Calculated properties

crystal & system & functional & remark & result \\
\hline
carbon-doped oxide (SiCOH) with one CH3 for every three Si (amorphous Si30C10O55H30 model) & reaction Si-CH3 + H2S → Si-SH + CH4 of one molecule with one Si-CH3 bond, representative scissile bond of 1.84 Å, attacked Si center bearing 3 O and 1 C, departing C bearing 3 H and 1 Si, angled 107°, 113° and 114° from that bond & transition-state theory on r2SCAN+rVV10 & not checked against measurements; the glass is a bond-switching model; may be several orders of magnitude too high; no tunnelling or back reaction & log10 of the reaction rate constant k in s⁻¹ at 25 °C, starting from the molecular precursor state beside the bond -33.8; log10 of the reaction rate per bond in s⁻¹ at 25 °C, in equilibrium with the gas at 1 bar -34.0 \\
oxygen ingress at the stepped (10-15) face of ruthenium & O coverage 14.8 nm⁻² (15 per cell), least strongly bound atom, lowest-energy subsurface site at depth ≤ 2.15 Å → lowest-energy site at depth 2.15–4.3 Å, others stay on the surface & rev-vdW-DF2 + harmonic transition-state theory & not checked against measurements & decimal logarithm of the rate constant k in reciprocal seconds at 200 °C -13.4; decimal logarithm of the rate constant k in reciprocal seconds at 300 °C -8.8; decimal logarithm of the rate constant k in reciprocal seconds at 400 °C -5.5 \\
inward hopping of O atoms at the TiSi(210) surface with Si/Ti termination & axes b < c < a, the most weakly bound atom of an adsorbed layer of 5.1 O atoms/nm² (5 per cell), with the others left on the surface, from its most stable site on the surface to that up to 2.15 Å deep & rev-vdW-DF2 + harmonic transition-state theory & not checked against measurements; the saddle leads to a state with a displaced host atom & decimal logarithm of the rate constant k in reciprocal seconds at 200 °C -4.9; decimal logarithm of the rate constant k in reciprocal seconds at 300 °C -1.7; decimal logarithm of the rate constant k in reciprocal seconds at 400 °C 0.5 \\
outward H diffusion at stepped Rh(211) & the least strongly bound of 9.9 H/nm² adsorbed atoms (7 per cell), the others staying on the surface, from its preferred site 2.15 to 4.3 Å below the surface up to its preferred site in the top 2.15 Å, without quantum tunnelling & BEEF-vdW + harmonic transition-state theory on rescaled rev-vdW-DF2 geometries and vibrations & not checked against measurements & decimal logarithm of the rate constant k in reciprocal seconds at 200 °C 8.4; decimal logarithm of the rate constant k in reciprocal seconds at 300 °C 9.2; decimal logarithm of the rate constant k in reciprocal seconds at 400 °C 9.7 \\
outward diffusion of B at the Si/Ti-terminated C54-TiSi2(131) surface & axes a < b < c, 1.4 B atoms/nm², from its most stable site up to 2.15 Å deep to that on the surface & r2SCAN+rVV10 + harmonic transition-state theory on rescaled rev-vdW-DF2 geometries and vibrations & not checked against measurements; the saddle leads to a state with a displaced host atom & decimal logarithm of the rate constant k in reciprocal seconds at 200 °C 4.1; decimal logarithm of the rate constant k in reciprocal seconds at 300 °C 5.7; decimal logarithm of the rate constant k in reciprocal seconds at 400 °C 6.8 \\